Within HSE, the O interstitial at SiO2/4H-SiC interfaces on the two polar faces (4H-SiC (000-1) C-face/SiO2, interface 2, 4.9 Å into the 4H-SiC, charge +2 bonded to 1 C and 2 Si, charge -2 bonded to 3 Si) (remark: one site in one model) is found to have a net spin moment, q = +2 of 0.00 μ_B, an O–C bond length, the shortest bond of the O atom, in charge state +2 of 1.324 Å and an atomic charge of O in the intrinsic atomic orbital basis, charge state +2 of -0.50 e.
near-interface H interstitial in the o-HfO2(100)/a-SiO2 stack (within amorphous SiO2, 1.0 Å off interface 2, attached to 1 O in charge state q = +1, to 1 Hf and 1 Si in charge state q = -1) was studied in HSE (remark: one site in one model), where its net spin moment, q = -1 equals 0.00 μ_B, its H–Si bond length, the shortest bond of the H atom, in charge state -1 equals 1.637 Å and its atomic charge of H in the intrinsic atomic orbital basis, charge state -1 equals -0.28 e.